Simulation summary

When an O atom (neighbours In at 2.13 Å (which has 5 O), In at 2.16 Å (6 O), In at 2.20 Å (4 O), In at 2.32 Å (5 O); 3.13 Å from the defect) at an O vacancy (charge +1; the missing O was bonded to 3 In and 1 Zn; nearest metals Zn at 1.9 Å, In at 2.1 Å, In at 2.6 Å, In at 2.6 Å and In at 3.2 Å) in amorphous In-Ga-Zn oxide (In:Ga:Zn = 2:1:3) is calculated with LAK on r2SCAN geometries (remark: a learned potential made the glass; it may ionize in a larger cell; this form is never the stable one in HSE06), the s-projected atomic spin population (PAW sphere) is 0.006 electrons and the p spin population ρ_p inside the atom's PAW sphere is 0.050 electrons. When the gas-phase dissociation CHFBr⁻ → CFBr⁻ + H is calculated with ωB97M-V//ωB97X-D3(BJ) (remark: not checked against measurements), the ΔE of dissociation at 0 K is 3.33 eV. We ran PBEsol + Landauer transport on interstitial O in a bcc W Σ27 (1 4̄ 1)/(1̄1 4̄ 5) asymmetric GB with 35.4° misorientation (ML-potential energy ranking 29 of 88 (1 = lowest energy), solute loading 0.78 atoms per nm²) (remark: the same calculation in r2SCAN missed its lab check on pure metals' clean boundaries; the solute changed the boundary's structure) and found that its added area-specific resistance vs. the undoped boundary is 0.045 fΩ m², its RA is 1.41 fΩ m², its 1 − T̄ for electrons incident from the (1 4̄ 1) grain (T̄ = mean transmission probability) is 57.4 %, its 1 − T̄ for electrons incident from the (1̄1 4̄ 5) grain (T̄ = mean transmission probability) is 56.5 % and its specific Landauer conductance (per unit area) is 0.4040 ×10¹⁵ S/m². When the Si–Cs pair (neutral atoms, isolated) (ΔE = E_pair − ΣE_atom, lowest electronic state identified) is calculated with scalar-relativistic CCSD(T) (remark: not checked against measurements), the interaction energy at a separation of 1.3 Å is 54.16 eV, the interaction energy at a separation of 1.4 Å is 37.81 eV, the interaction energy at a separation of 1.5 Å is 26.20 eV, the interaction energy at a separation of 1.6 Å is 18.08 eV, the interaction energy at a separation of 1.8 Å is 8.539 eV and the interaction energy at a separation of 2 Å is 3.949 eV. When perovskite BaSnO3 ((001) film at +1% biaxial strain, space group P4/mmm) is calculated with G0W0@PBEsol on r2SCAN+rVV10 geometries (remark: not checked against measurements), the calculated electronic band gap is 2.45 eV. We ran rev-vdW-DF2 on CHCHCHCHCCHC on the (111) surface of iridium (remark: this method missed its lab check) and found that its formation energy with CH₄(g) and H₂(g) as reference states is 6.14 eV. We ran r2SCAN+rVV10 on the Tiᵢ defect in indium phosphide (remark: this charge state isn't settled) and found that its shortest Ti–P bond length, q = +4 is 2.42 Å. When rutile-phase TiO₂ with 1 substitutional Zr on the Ti sublattice per 8-formula-unit supercell (commensurately strained (101) thin film on MoO₂, film space group P1) is calculated with PBEsol (remark: not checked against measurements; for one orientation of the dopants), the calculated electronic band gap is 2.15 eV. When the Tc–Sn pair (neutral atoms, isolated) (state: lowest found, ratio: interaction energy / unscreened nuclear repulsion energy) is calculated with scalar-relativistic r2SCAN (remark: not checked against measurements), the Coulomb screening factor for atoms 0.8 Å apart is 0.0155, the Coulomb screening factor for atoms 0.9 Å apart is 0.0108 and the Coulomb screening factor for atoms 1 Å apart is 0.00772. We ran HSE06 on Cu_N in free-standing monolayer h-BN (remark: such sites, shapes and spins missed their lab check) and found that its N_↑ − N_↓ (q = 0) is 0.0 μ_B, its nearest-neighbor Cu–B distance in charge state 0 is 1.97 Å, its Bader charge of the Cu atom in charge state 0 is -0.03 e, its N_↑ − N_↓ (q = -1) is 1 μ_B, its nearest-neighbor Cu–B distance in charge state -1 is 1.99 Å and its Bader charge of the Cu atom in charge state -1 is -0.20 e. When ZrO₂:Si (Pca2₁, Si on 6.25% of cation sites) (one Zr₃₀Si₂O₆₄ quasi-random supercell as a single-domain (111) film, equibiaxial strain of -2%, Voigt axes set with 1 on the long axis and 3 on the polarization vector counted from the fluorite structure) is calculated with r2SCAN+rVV10 (remark: not checked against measurements; the polar phase is strongly distorted), the effective d33 of a film clamped by its substrate, along the film normal is -12.99 pm/V. When H2O adsorbed on a full inhibitor layer of trimethoxy(propyl)silane (bound by Si(nPr)(OMe)3 + H* → SiC5H13O2* + CH4O; 2.5 per nm²) on amorphous HfO₂ film surface with an areal OH density of 6.7/nm² (1.19 nm² of surface per supercell) is calculated with rev-vdW-DF2//r2SCAN+rVV10 (remark: r2SCAN+rVV10 missed its lab check on layers' densities and losses; one patch of a glass that a learned potential made), the ΔE_ads for the molecularly adsorbed state (negative = stable) is -0.56 eV.